Simulation summary

Hf3Pt2CuZn3 (space group P-62m) by r²SCAN → theoretical band gap 0.00 eV
Pt$_{2}$VNb (space group No. 123) by r²SCAN → theoretical band gap 0.00 eV
AgCuMg$_{2}$ (space group No. 225) by r²SCAN → theoretical band gap 0.00 eV
Sn$_{3}$Ag$_{2}$Se$_{4}$ (space group No. 12) by HSE06 → theoretical band gap 0.52 eV
Mg$_{3}$Si$_{4}$O$_{12}$ (space group No. 9) by r2SCAN+rVV10 → theoretical band gap 3.77 eV
ThKP$_{3}$O$_{10}$ (space group No. 19) by r²SCAN → theoretical band gap 5.80 eV
MgBa$_{2}$F$_{6}$ (space group No. 164) by HSE06 → theoretical band gap 9.57 eV
pseudo-hollandite Cr$_{5}$TlSe$_{8}$ by r²SCAN → theoretical band gap 0.42 eV